When ordered MgSn0.5Si0.5P2(100) surface [I-4] (d_slab = 8.7 Å) is calculated with HSE06, the calculated band gap is 1.6 eV. We ran HISS on intermetallic Hf3Ru2Pd(101) surface [P4/mmm] (d_slab = 12.1 Å) and found that its calculated band gap is 0.0 eV.